Calculated properties

(In, P) co-doped rutile TiO2 with 1 In and 1 P on Ti sites in 16 formula units, lowest-energy config. found, stress = 0, SG Cm, ideal rutile axes, a ≤ b | LDA (remark: not checked against measurements) | lattice parameter a: 4.555 Å | b: 4.555 Å | c: 2.923 Å | cell volume per formula unit: 30.32 Å³ | max(abs(α − 90°), abs(β − 90°), abs(γ − 90°)): 0.7 deg